{"formula": "Bi3 K1 Mg4", "sg": "No. 166", "xc": "r2SCAN", "enthalpy of formation [eV atom⁻¹]": -0.4}
{"formula": "Ba2 Cd2 Sr1", "sg": "No. 164", "xc": "HSE06", "enthalpy of formation [eV atom⁻¹]": -0.2}
{"formula": "Hg1 Li2 S2 Se2 Si1", "sg": "No. 5", "xc": "PET-OMat-S (machine-learned potential)", "enthalpy of formation [eV atom⁻¹]": -0.8}
{"formula": "Ni2 Pd1 Pt1", "sg": "No. 123", "xc": "HSE06", "enthalpy of formation [eV atom⁻¹]": -0.3}